DFT results

## reaction SiH2I2* → SiH2I* + I* on Si-terminated MnP-type RhSi(011) (axes b < a < c) precovered with 4.4 CH2CHCH2 per nm², simulation cell of 1.58 nm² in the surface plane
rev-vdW-DF2 results
remark: the layer rearranges into a higher form than its reference, and a lower one may exist; a lower path may have been missed; the saddle is mainly another motion than the bond's breaking
iodine-silicon distance in the activated complex (bond being broken): 2.55 angstrom
ν‡ (magnitude of the imaginary frequency, fixed slab): 47 1/cm
Q_ads^TS (Bader, net): -0.09 e
E_ZPE(TS) − E_ZPE(IS): -0.06 eV